Crystal & Space group & Case & Functional & Remark & Result \\
\hline
gaseous tmeda & - & name: tetramethylethylenediamine & G0W0@ωB97X-D3(BJ)//ωB97X-D3(BJ) & - & electron binding energy of occupied level 13, numbered downward from the highest with degenerate levels taken together 19.9 eV \\
Si & - & Cl-C pair (Cl_{i}–C_{Si}), total magnetic moment 1 μB for q = 0 and 0 μB for q = -1, metastable configuration at q = -1 & r²SCAN + one-dimensional multiphonon theory with HSE06 coupling & one charge would lose its carrier to a band; such values missed their lab check badly, and real capture can be far faster & direct multiphonon-emission cross section for conduction-band electron capture at 300 K, q = 0 1.2e-16 cm² \\
chd adsorbed on Ru(0001) precovered with 1.9 chd per nm² & - & 1.59 nm² cell, chd: 1,3-cyclohexadiene & RPBE//rev-vdW-DF2 & the same calculation in rev-vdW-DF2 missed its lab check on clean surfaces & E_ads (negative if bound) 0.11 eV \\
Si–Si bond oxidation in SiF3-SiH3 (Si cluster model) by aqueous ClO⁻ & - & 3 further explicit waters, etchant at 1 mol/L, a second alternative to the lowest path found, multistep oxidation & PBE0-D3(BJ)/SMD//B3LYP-D4 & this method missed its lab check; rough, as a constrained structure stands in for a saddle; only the oxidant's O transfer was searched, and its Cl transfer may be much faster & ΔG‡(25 °C, largest rise from reactants or any earlier minimum) 65.0 kJ mol⁻¹ \\
clean GaSb (110) facet & - & reaction Be (adatom) + Ga (top layer) → Be (top layer) + Ga (adatom) (incorporation of an adatom), 1.58 nm² surface cell & HSE06-D3(BJ)//r²SCAN+rVV10 & not checked against measurements; includes a rearrangement of the surface & incorporation energy (negative if favorable) -0.92 eV \\
CaF2(111) & - & reaction Ca* + 2 F* + HI(g) → Ca vacancy + CaFI(g) + HF(g) at a top Ca atom (originally bonded to 7 F), 1.52 nm² cell & r²SCAN+rVV10 & this method missed its lab check on which materials etch & ΔE_rxn per atom removed (overall reaction) 6.17 eV \\
hexagonal La2O3 & - & Ni incorporated on the La sublattice (Ni_{La}), charge -1, spin 1, about C3v symmetry, nucleus: Ni with 4 O at 2.00 to 2.03 Å, part of the defect and with the most spin & DD-PBE0 on HSE06 geometries & not checked against measurements & NQCC of ⁶¹Ni 17.4 MHz \\
cluster of 5 Nb atoms on graphene & - & adsorption only, no surface reaction & rev-vdW-DF2 & the same calculation in r2SCAN+rVV10 missed its lab check & energy of the non-flat (heaped or upright) geometry referenced to the flat-lying geometry -1.67 eV \\
zinc-blende GeSi & F-43m, cubic & S incorporated on the Ge sublattice (S_{Ge}), ordered approximant, zero net defect charge & DFT-PBEsol & rough, as its electronic state depends on the k-points & nearest-neighbor S–Si distance (4 Si atoms) 2.46 Å \\
3C-SiC & - & B-B pair (B_{C}–B_{C}), 3C polytype, charge +1, spin 1/2, about Cs symmetry, nucleus: Si with 3 C at 1.86 to 1.90 Å and 1 B at 2.14 Å, 2.14 Å from the atom with the most spin, mean of 2 alike & DFT-HSE06 & probably depends on the cell's size & local spin population from Voronoi analysis 0.029 electrons; s-orbital spin population in the atom's PAW sphere 0.001 electrons; spin-up minus spin-down p occupation in the atom's PAW sphere 0.015 electrons; d-projected spin magnetization within the atom's PAW sphere 0.004 electrons \\
substitutional Cd at the Σ7 (321)[-111] symmetric tilt grain boundary in fcc Al & - & 1 Cd per 0.30 nm² of GB, tension ⊥ GB, 0 K, fixed lateral cell, 52-site bicrystal, min. lateral size 4.9 Å, GB–GB distance 14 Å & DFT-r2SCAN & not checked against measurements; usually a few % past an instability & highest normal stress reached in ideal tensile deformation 6.9 GPa \\
CaO & Fm-3m, cubic & fully relaxed (110)[1-10] shear deformation & DFT-r2SCAN & - & lowest phonon frequency at 7% shear strain (small-supercell wavevectors, translational modes excluded, negative if imaginary) 4.68 THz; lowest phonon frequency at 10.5% shear strain (small-supercell wavevectors, translational modes excluded, negative if imaginary) 2.66 THz \\
cubic CdS & F-43m, cubic & Pd incorporated on the Cd sublattice (Pd_{Cd}) & DFT-r2SCAN & - & dNN(Pd–S) at q = 0 2.42 Å; off-center distance of the Pd dopant, charge state 0 0.16 Å; dNN(Pd–S) at q = -1 2.41 Å; off-center distance of the Pd dopant, charge state -1 0.01 Å \\
the reaction Al(iPr-amd)(CH3)* → Al(CH3)* + iPr-amd* on Al-terminated NiAl(100) & - & iPr-amd: N,N'-diisopropylacetamidinate & harmonic transition-state theory on r²SCAN+rVV10//rev-vdW-DF2 & the same calculation in rev-vdW-DF2 missed its lab check on barriers; DFT didn't follow the whole path & log10(k1/s⁻¹), forward step, T = 200 °C 1.7; log10(k1/s⁻¹), forward step, T = 300 °C 3.7; log10(k1/s⁻¹), forward step, T = 400 °C 5.0; log10 of the reverse rate constant in s⁻¹ at 300 °C, per site at unit coverages -2.1 \\
CH2C(O)CCHCHC* + O* → CHC(O)CCHCHC* + OH* on Pt(111) & - & - & r²SCAN+rVV10//rev-vdW-DF2 & not checked against measurements & ΔrE for separately adsorbed species 0.09 eV \\
Ta-O bond breaking by H2O2(aq), without O-O scission, in Ta2O5 modeled as a TaO(OH)2-OTaO(OH)2 cluster & - & 3 extra explicit H2O, [etchant] = 1 M, incoming ligand coordinates to the metal first & r²SCAN-D4/SMD//B3LYP-D4 & this method missed its lab check; the change with temperature is unreliable; the metal has fewer neighbors than in many solids, so may react far more easily than its film; the metal may hold too few waters; ωB97M-V's barriers on metals are below measured ones; forms with a further bridge, which can be much lower, were left out & log10 of the pseudo-first-order Eyring rate constant per bond in s⁻¹ at 80 °C and 1 mol/L etchant 2.4 \\
a-HfO2 on a-In3GaZn2O8 & - & Hf atom (bonded to 6 O at 1.98 to 2.26 Å; 2.6 Å from the defect's centre; 3.0 Å into the amorphous HfO2 from the interface) at interstitial H (charge +1; 0.7 Å into the amorphous HfO2 from the interface) in a stack & PBEsol ΔSCF on HSE06 geometries & atoms' shifts narrowly missed their lab check; one small model of the interface; the frozen core made Hf's shifts 21% too large in test molecules & core-level shift (CLS) of Hf 4f from its mean binding energy inside the pristine (defect-free) amorphous HfO2 0.43 eV; initial-state term of the Hf 4f XPS chemical shift, measured from the mean peak position within the amorphous HfO2 layer of the model without the defect 0.37 eV; final-state contribution to the Hf 4f core-level shift relative to the mean line inside defect-free amorphous HfO2 0.06 eV \\
Mn substituting for Co at the coincidence interface of Si-terminated CoSi2(111) with N-terminated wurtzite AlN(000-1) & - & substituting on the most open Co site, one solute atom per 1.10 nm², matched at 9:13 surface cells, rotated by 13.9°, AlN strained by 0.7% and 0.7% & DFT-r2SCAN & not checked against measurements; an idealized interface, with no sites tried inside the AlN & E_seg vs. substitutional solute in bulk CoSi2 (E_seg < 0: segregation favored) -0.63 eV \\
adsorbate-free Ge(100) with buckled Ge-Ge dimers in a p(2×2) arrangement & - & S atom (bonded to H and C, and to Ge of the surface) of intact adsorbed MeSH, surface coverage 0.78 nm⁻² & PBEsol ΔSCF on r²SCAN+rVV10 geometries & not checked against measurements; less sure, as electrons probably drifted into a level that the hole pulls down & core-level S 2p3/2 binding-energy shift (relative to S bonded to H and C in gaseous MeSH) -0.59 eV \\
α-cristobalite SiO2(101) surface with 4.9 F atoms per nm² & - & N atom (bonded to 2 H and N, and to Si of the surface) of intact adsorbed N2H4, surface coverage 0.61 nm⁻² & HSE06 ΔSCF on r²SCAN+rVV10 geometries & its lab check passed, but had no case like this & binding energy Eb of the nitrogen 1s level with respect to the vacuum level of the surface without adsorbates (calibrated to one measured line) 408.06 eV \\
bixbyite Y2O3 & - & Zr-F pair (Zr_{Y}–F_{O}), charge -1, spin 1/2, on the Y site with 6 O at a mean 2.28 Å, about C1 symmetry, nucleus: O with 4 Y at 2.22 to 2.30 Å, 4.07 Å from the atom with the most spin & DFT-HSE06 & - & ¹⁷O HFC principal value Aii (lowest in magnitude) -13.2 MHz; ¹⁷O A-tensor eigenvalue of intermediate magnitude -13.8 MHz; ¹⁷O HFC principal value Aii (greatest in magnitude) -24.7 MHz; core-polarization contribution to the ¹⁷O isotropic hyperfine coupling constant 2.34 MHz \\
gas-phase dissociative electron attachment e⁻ + FeCpEt(CO)2 → FeEt(CO)2 + Cp⁻ & - & - & PBE0-D3(BJ)//ωB97X-D3(BJ) & not checked against measurements & thermochemical reaction threshold ΔE(0 K) 1.29 eV \\
amorphous InGaZnO4 of low density (4.75 g/cm³) & - & O vacancy with two H 3.0 Å away (charge +1; as H2; the missing O was bonded to 1 Ga and 2 Zn; the metals nearest to the vacant site are Ga at 1.8 Å, Zn at 2.6 Å, Zn at 2.8 Å, In at 3.1 Å and Ga at 3.7 Å) & DFT-HSE06 & not checked against measurements; a learned potential made the glass; the structure isn't a minimum in HSE06 & energy with respect to the mean of the two adjacent charge states (positive means this state is never stable) 0.99 eV \\
a free-standing (101) film of 8 cation layers cut from polar orthorhombic (Pca21) Hf0.5Zr0.5O2 & - & polar axis c, Hf and Zr in alternate planes, 1×2 cell, with 1 × (F⁻ added on the positive face and O replaced by F on the negative face) per 74 Å² cell & r²SCAN+rVV10 & not checked against measurements; the bare film is only metastable & ionisation energy change ΔIE from the bare film (bulk band-edge reference, two-face average) 0.72 eV \\